Calculated properties

PBEsol gives a neutral Ge vacancy defect (site 3 of 4) in Sn3Ge4C (P3m1, no. 156) (calculated in a cell of 32 atoms) a density of states within about 0.4 eV of the Fermi level of 0.265 states/eV per atom.

LDA predicts that VTi3Ge4Si4 (C2, no. 5) has a density of states within about 0.4 eV of the Fermi level of 0.356 states/eV per atom.

PBEsol gives B substituting for C (site 1 of 3) in Ge2Si3C3 (Pm) (1 in 12) a density of states within about 0.4 eV of the Fermi level of 0.137 states/eV per atom.

HSE06 predicts that neutral Zn on the Al site in AlZn2CaSi (I-4m2, no. 119) (calculated in a cell of 25 atoms) has a density of states within about 0.4 eV of the Fermi level of 0.189 states/eV per atom.

r²SCAN predicts that a S substitutional on Te in Pd3Te4 (Fd-3m, no. 227) (with 12.5% sulfur) has a density of states within about 0.4 eV of the Fermi level of 0.541 states/eV per atom.

rev-vdW-DF2 gives a neutral Ti interstitial in Ti4HfSe8Te2 (P-3m1, no. 164) (calculated in a cell of 45 atoms) a density of states within about 0.4 eV of the Fermi level of 0.501 states/eV per atom.

optPBE-vdW predicts that neutral Ir on the Cr site (site 2 of 2) in Ir2Cr (P-62m, no. 189) (calculated in a cell of 27 atoms) has a density of states within about 0.4 eV of the Fermi level of 0.957 states/eV per atom.

r²SCAN gives Ga substituting for Al (next to 12 Sc) in Sc5Al3 (C2/m) (1 in 12) a density of states within about 0.4 eV of the Fermi level of 0.932 states/eV per atom.

r²SCAN predicts that an Y substitutional on Ti in Ni4Ti3 (R-3, no. 148) (substituted fraction x = 1/12) has a density of states within about 0.4 eV of the Fermi level of 0.755 states/eV per atom.

rVV10 gives a Sb substitutional on Ge (site 3 of 3) in Ge3Bi2Te6 (P1, no. 1) (substituted fraction x = 1/9) (remark: doubtful) a density of states within about 0.4 eV of the Fermi level of 0.414 states/eV per atom.

N12 gives neutral Hf on the Ir site in Ir2HfSc2 (P-3m1, no. 164) (calculated in a cell of 45 atoms) a density of states within about 0.4 eV of the Fermi level of 0.694 states/eV per atom.

mBEEF predicts that an In substitutional on Zn in ZnTiSc2N (P2/m, no. 10) (substituted fraction x = 1/6) has a density of states within about 0.4 eV of the Fermi level of 0.530 states/eV per atom.

HSEsol predicts that Al3PdCa2 (R-3m, no. 166) has a density of states within about 0.4 eV of the Fermi level of 0.393 states/eV per atom.

r²SCAN gives a neutral Sn vacancy defect in SnCd3Se4 (P4/mmm, no. 123) (calculated in a cell of 32 atoms) a density of states within about 0.4 eV of the Fermi level of 0.144 states/eV per atom.

HSEsol gives NbTi4CN4 (R-3m, no. 166) a density of states within about 0.4 eV of the Fermi level of 0.294 states/eV per atom.

BEEF-vdW predicts that a Li substitutional on Ni (site 2 of 7) in Cu3Ni13 (Amm2, no. 38) (substituted fraction x = 1/26) has a density of states within about 0.4 eV of the Fermi level of 1.348 states/eV per atom, a spin polarisation near the Fermi level of -56.72 %, a net spin moment of the cell of 12.78 μB and a largest spin moment on one atom of 0.569 μB.

PBEsol gives a Co substitutional on Ni in ZnNiY2 (Fm-3m, no. 225) (substituted fraction x = 1/8) a density of states within about 0.4 eV of the Fermi level of 0.700 states/eV per atom.

HSE06 gives Ga2Pd7Sc (I4/mmm, no. 139) a density of states within about 0.4 eV of the Fermi level of 0.155 states/eV per atom.

HSE06 predicts that NiAl (I41/amd) has a density of states within about 0.4 eV of the Fermi level of 0.184 states/eV per atom.

r2SCAN+SOC gives Nb substituting for Al in NiAs-type AlP (P63/mmc) (1 in 24) a density of states within about 0.4 eV of the Fermi level of 0.203 states/eV per atom.

HSE06 predicts that a neutral Y vacancy defect in NiCoY2B2N2 (P-4m2, no. 115) (calculated in a cell of 32 atoms) has a density of states within about 0.4 eV of the Fermi level of 0.151 states/eV per atom.

HSE06 predicts that Mg3ScZr2 (C2/m) has a density of states within about 0.4 eV of the Fermi level of 0.733 states/eV per atom.

HSE06 gives a neutral W vacancy (site 1 of 2) in VW3Cr2B4 (C2) (30-atom cell) a density of states within about 0.4 eV of the Fermi level of 0.284 states/eV per atom.

r²SCAN gives Rh2Ti2La (I4/mmm, no. 139) a density of states within about 0.4 eV of the Fermi level of 0.885 states/eV per atom.